Simulation summary

compound, space group, method, calculated lowest direct bandgap [eV], calculated SOC-corrected band gap [eV]
SnGeSi2, I-42d, hybrid DFT (HSE06), 1.19, 0.96